Simulation summary

formula  system  theory  remark  result
(001)-(2×1) surface of Si, clean away from the reaction site  reaction SiH3* → SiH2* + H* (decomposition of an adsorbed fragment; the group's H moves to a surface Si atom that is three or more bonds from its site, and its Si atom bonds to a surface Si atom that is two bonds from its site) at the two atoms of one dimer (Si-SiH3 and Si-H), lateral cell area of 2.36 nm²  r2SCAN+rVV10  a bare dimer is flat rather than buckled in some state  ZPE correction to E$_a$ -0.10 eV; ZPE correction to the reaction energy 0.02 eV
SiO$_2$(0001) (α-quartz, 9.7 geminal SiOH/nm²)  etch step (*O)SiF3 + PF5(g) → *OPF4 + SiF4(g) (PF5 breaking the last Si-O back bond; once the site has reacted with 1 HF), 1.44 nm² slab model  r2SCAN+rVV10  the saddle covers only part of the step  ZPE correction to the activation energy from the adsorbed state 0.02 eV; transition-state ZPVE relative to that of the separated reactants 0.05 eV